Simulation summary

According to DFT-r2SCAN, C4TaV3 (#221) has a D(E) averaged from about 0.2 eV below to about 0.2 eV above E_F of 0.533 states/eV per atom.